DFT results

* low-density amorphous InGaZnO<sub>4</sub> (5.53 g/cm³), Ga atom (neighbours O at 1.82, 1.83, 1.85 and 1.87 Å; nearest metal Ga at 2.89 Å), non-defective cell, melt-quench realization 8: r2SCAN ΔSCF (remark: not checked against measurements; a learned potential made the glass) core-level Ga 2p binding-energy shift (relative to its element's mean in the defect-free film) 0.24 eV